PBE run on NbWGe2Si2 [Amm2], (010) surface, d_slab = 9.4 Å finished: density of states within about 0.2 eV of the Fermi level = 0.576 states/eV per atom